compound & system & method & remark & average Bader charge per cation in cation layer 1 from the P+ surface [e] & average Bader charge per cation in cation layer 2 from the P+ surface [e] & average Bader charge per cation in cation layer 3 from the P+ surface [e] & average Bader charge per cation in cation layer 4 from the P+ surface [e] & average Bader charge per cation in cation layer 5 from the P+ surface [e] & average Bader charge per cation in cation layer 6 from the P+ surface [e] \\
\hline
a free-standing (011) film of 8 cation layers cut from polar orthorhombic (Pca21) ZrO2 & polar axis c, with 3 H2O taken up on each face per 38 Å² cell & r2SCAN+rVV10 & not checked against measurements & 2.69 & 2.68 & 2.68 & 2.68 & 2.68 & 2.68 \\